Simulation summary

A vacancy on the Al sublattice of zinc-blende AlP (F-43m, cubic) (charge -3, defect conc. 1E20 cm-3, w/o free-carrier scattering) was studied in HSE06 (partly with r2SCAN force constants) + T-matrix and Boltzmann transport (remark: the same calculation in r2SCAN missed its lab check on dopants that give free carriers; the defect's scattering is probably a little low; the change in the bonds probably reaches beyond the atoms calculated; a lower structure may have been missed; this charge state may not be the stable one), where its phonon thermal conductivity at 200 K equals 59.5 W m-1 K-1, its phonon thermal conductivity at 400 K equals 34.4 W m-1 K-1 and its phonon thermal conductivity at 600 K equals 25.2 W m-1 K-1.
β-La (r2SCAN-relaxed structure) was studied in r2SCAN+SOC + Boltzmann transport with a constant mean free path (remark: the same calculation in r2SCAN missed its lab check; the structure isn't fully relaxed; the lattice has imaginary phonons at 295 K in one or more functionals), where its ordinary Hall coefficient R0 in the weak-field limit at 295 K (negative for electron-like carriers) equals -0.061 ×10⁻¹⁰ m³/C.
Within rev-vdW-DF2, the reaction Ru(cymene)(chd)* → Ru(cyclo[CH2CHCHCHCHCH])(cymene)* + H* on Ru(0001) precovered with 3.8 NH per nm² (1.59 nm² cell, chd: 1,3-cyclohexadiene, cymene: p-cymene) (remark: this method missed its lab check on clean surfaces' barriers; it binds differently on the clean surface) is found to have a ΔETS relative to the clean surface (gas-phase reference for both) of 0.84 eV.
Within r2SCAN meta-GGA, an O atom (bonded to 4 In; 2.66 Å from the defect) at an O vacancy holding one H (charge +1; as H on metal; the missing O was bonded to 3 In; nearest metals In at 2.0 Å, In at 2.1 Å, In at 2.2 Å, In at 3.7 Å and In at 3.7 Å) in amorphous In-Ga-O with In:Ga = 3:1 (remark: not checked against measurements; a learned potential made the glass; without the cell's charged background, about 0.2 eV higher per unit of positive charge; with the core hole its sign may differ) is found to have an O 1s BE shift (initial state only) vs. mean O BE of the defect-free film of 0.57 eV and an initial-state ΔBE(O 1s) vs. the same atom without the defect of 0.36 eV.
the loss of one F atom from adsorbed SiF3CH3 to the Ir(111) surface, leaving SiF2CH3* and F* was studied in RPBE//rev-vdW-DF2 (remark: the reactant is unbound in this method, so this means little), where its activation energy (Ea) relative to the adsorbed reactant state equals 1.51 eV.
Within HSE06-D3(BJ)//r2SCAN+rVV10, the reaction SiH2Cl2(g) → SiHCl2* + H* (dissociative adsorption) at neighbouring atoms of two dimers in one row (bare Si and bare Si) on adsorbate-free Si(001)-(2×1) (periodic surface cell, 2.36 nm²) (remark: not checked against measurements) is found to have an adsorption energy before reaction, E(adsorbed) − E(separated) of -0.58 eV.
fluorinated monoclinic HfO2(001) at 7.6 bridging F per square nanometre, following adsorption of 0.9 HF per square nanometre (1.05 nm^2 surface supercell) was studied in HSE06//r2SCAN+rVV10 (remark: the starting surface has a lower form), where its Ev of the slab relative to E_vac equals -8.91 eV and its CBM of the slab vs. vacuum equals -2.97 eV.
Within transition-state theory on optB88-vdW//r2SCAN+rVV10 (no better than guessing on published processes), the initial uptake of MoO2Cl2 after the inhibitor aniline (100 Pa; a full layer wherever it stays) on bare Mo(110) vs. a-InGaZnO4 (6.9 OH/nm²) (precursor pressure of 10 Pa) (remark: r2SCAN+rVV10 missed its lab check on sticking probabilities; first steps on ideal surfaces, not a film's selectivity; one patch of a glass that a learned potential made; the limits are for a further step that takes 1 s or no time; the slab has a lower form; this approach missed its lab check on selectivity; uptake on Mo(110) may be too high) is found to have a lower estimate of log10 of the relative uptake rate, Mo(110) vs. InGaZnO4, at T = 250 °C of -5.6 and an upper estimate of log10 of the uptake rate on Mo(110) relative to InGaZnO4 at 250 °C of 10.6.
CuBe (Pm-3m) was studied in RPBE, where its unit-cell edge length a equals 2.7197 Å. As measured, CuBe (Pm-3m) has a = 2.7 Å (CsCl type, 298 K).
Within ωB97M-V, the gas-phase reaction Co(acac)3 + H2O → Co(OH)(acac)2 + Hacac (acac: acetylacetonato) (remark: not checked against measurements; the saddle lies below the separated products; the products need a change of spin; the barrier from the reactants' complex may be much higher) is found to have a Δ‡H (one step, 298 K, from separated reactants) of 107.1 kJ mol⁻¹, a one-step Gibbs activation energy at 298 K and 1 bar with respect to the free reactants of 152 kJ mol⁻¹, a one-step Gibbs activation energy at 500 K and 1 bar with respect to the free reactants of 181 kJ mol⁻¹, a one-step Gibbs activation energy at 700 K and 1 bar with respect to the free reactants of 210 kJ mol⁻¹ and an Eyring activation entropy of one step at 298 K and 1 bar, with separated reactants as reference of -149 J/(mol K).
A self-supporting film (orientation (100), thickness 1.29 nm) of cubic NiAl (Pm-3m, cubic) (9 atomic layers, Al-terminated on both sides, ordered H adlayer of 6.1 atoms/nm² on the top surface) was studied in RPBE on rescaled r2SCAN geometries (remark: not checked against measurements), where its adsorption energy per H atom relative to ½ H2 (negative = bound, no ZPE) equals -0.29 eV.
Ruthenium diffusion by exchange with a vacancy in tetragonal IrO2 (P42/mnm, tetragonal) (substituting for Ir, as a complex with a vacant Ir site) was studied in optB86b-vdW on r2SCAN geometries, where its local magnetic moment on Ru in the most stable configuration equals 0.23 μ_B.
Within DD-PBE0 on HSE06 geometries, the complex formed by a carbon-on-oxygen substitution and a carbon-on-oxygen substitution in alpha-quartz SiO2 (P3221, trigonal) (charge +1, spin 1/2, about C1 symmetry, nucleus: Si with 3 O at 1.59 to 1.60 Å and 1 C at 1.88 Å, 3.08 Å from the atom with the most spin) (remark: this charge is never the stable one; the isotropic part lacks core polarization) is found to have a Fermi-contact hyperfine coupling a for silicon-29 of -88.7 MHz and a ²⁹Si anisotropic hyperfine parameter b (with A∥ = a + 2b) of -8.16 MHz.
Within HSE06 hybrid DFT, (O2)_i in amorphous In–Ga–Zn–O (In:Ga:Zn = 3:2:1) (void-adjacent site where it sits as triplet O2 in charge state 0, neither O bonded to a metal, EF at the CBM, relative to O2 gas) (remark: a learned potential made the glass; not checked against measurements, and a related check on crystals missed; without dispersion; one site in one model) is found to have a formation energy of the defect in the 0 charge state of 0.46 eV and a formation energy of the defect in the -1 charge state of 0.68 eV.
The complex formed by interstitial hydrogen and interstitial hydrogen in rutile TiO2 (charge 0, spin 1, about C1 symmetry, nucleus: O with 3 Ti at 1.87 to 2.03 Å, 5.85 Å from the atom with the most spin) was studied in PBEsol on HSE06 geometries (remark: the sign means little, as η is near 1), where its ¹⁷O CQ equals 1.05 MHz.
the gas-phase formation of AlH(C2H5)2 and CH3CH2SiH2SiH3 from Al(C2H5)3 and Si2H6 via ligand exchange was studied in ωB97M-V//ωB97X-D3(BJ) (remark: not checked against measurements), where its heat of reaction ΔH at 298 K equals -2.8 kJ mol⁻¹, its reaction Gibbs energy ΔrG at 100 °C and 1 bar equals -12.2 kJ mol⁻¹, its reaction Gibbs energy ΔrG at 200 °C and 1 bar equals -15.0 kJ mol⁻¹, its reaction Gibbs energy ΔrG at 300 °C and 1 bar equals -17.7 kJ mol⁻¹ and its reaction Gibbs energy ΔrG at 400 °C and 1 bar equals -20.5 kJ mol⁻¹.